## amorphous InGaZnO4 (cooled at 3 K/ps), Zn atom (bonded to 4 O; 2.12 Å from the defect) at an O vacancy holding two H (charge +2; as one H on metal and a hydroxyl; the missing O was bonded to 2 In and 1 Zn; nearest metals In at 2.1 Å, Zn at 2.1 Å, In at 2.2 Å, Ga at 2.9 Å and Zn at 3.4 Å)
HSE06 on r²SCAN geometries results
remark: such values missed their lab check; a learned potential made the glass
C_Q(⁶⁷Zn): 28.6 MHz